{"compound": "ThBiSe", "space_group": "P4/nmm", "system": "(100) slab, film thickness 10.8 Å", "method": "DFT (r2SCAN)", "DOS within ~0.2 eV of EF [states/eV per atom]": 0.472}